First-principles data

We ran hybrid DFT (HSE06) on TiCa4N4 (P-1, no. 2) and found that its ΔEf is -1.17 eV atom⁻¹.